Calculated properties

oxygen vacancy near the interface between amorphous Al2O3 and SnO(001), distance to interface 2 = 4.9 Å, in a-Al2O3, Al coordination number 3 by r²SCAN+rVV10 (remark: one site in one model; one charge is only metastable; a lower structure may be missing; the same calculation in HSE06 missed its lab check) → E(+2/+1) − E_V, with E_V of SnO 0.52 eV, E(+2/0) − E_V, with E_V of SnO 0.03 eV